compound; theory; remark; electron barrier [eV]; hole barrier [eV]
ML WSi2N4/VN(100); r²SCAN+rVV10 with HSE06 band edges; this method failed a lab check: a barrier's change between two contacts, against spectra; 0.685; 2.01